Task: estimate the r2SCAN+rVV10 result for a free-standing (001) film of 6 cation layers cut from polar orthorhombic (Pca21) Hf0.5Zr0.5O2 (polar axis c, Hf and Zr in alternate planes, with 2 H2O taken up on each face per 26 Å² cell, faces named by its polarization as cut) (remark: not checked against measurements; the film left that phase as it relaxed, and what it became depends on the search).
Answer: effective coordination number in cation layer 1 (counted from the polarization's positive face) 6.7, effective coordination number in cation layer 2 (counted from the polarization's positive face) 6.7, effective coordination number in cation layer 3 (counted from the polarization's positive face) 6.8, effective coordination number in cation layer 4 (counted from the polarization's positive face) 6.8, effective coordination number in cation layer 5 (counted from the polarization's positive face) 6.7 and effective coordination number in cation layer 6 (counted from the polarization's positive face) 6.7

Q: What does r2SCAN+rVV10 give for a free-standing (100) slab of polar orthorhombic (Pca21) ZrO2 with 6 cation layers (polar axis: c, adsorbed H2O: 4 per face, cell area: 26 Å²) (remark: not checked against measurements; some molecules are loosely bound and turn easily; sensitive to the arrangement of H)?
A: The effective coordination number in cation layer 1 (counted from the face with the higher vacuum level) is 6.5, the effective coordination number in cation layer 2 (counted from the face with the higher vacuum level) is 6.7, the effective coordination number in cation layer 3 (counted from the face with the higher vacuum level) is 6.7, the effective coordination number in cation layer 4 (counted from the face with the higher vacuum level) is 6.8, the effective coordination number in cation layer 5 (counted from the face with the higher vacuum level) is 6.8 and the effective coordination number in cation layer 6 (counted from the face with the higher vacuum level) is 6.8.

Q: What does r2SCAN+rVV10 give for a free-standing (001) slab of polar orthorhombic (Pca21) HfO2 with 12 cation layers (polar axis [001], positive face: F⁻ added, negative face: O → F, 1 each per 26 Å²) (remark: not checked against measurements)?
A: The effective coordination number in cation layer 1 (counted from the polarization's positive face) is 5.5, the effective coordination number in cation layer 2 (counted from the polarization's positive face) is 6.9, the effective coordination number in cation layer 3 (counted from the polarization's positive face) is 6.8, the effective coordination number in cation layer 4 (counted from the polarization's positive face) is 6.8, the effective coordination number in cation layer 5 (counted from the polarization's positive face) is 6.8 and the effective coordination number in cation layer 6 (counted from the polarization's positive face) is 6.8.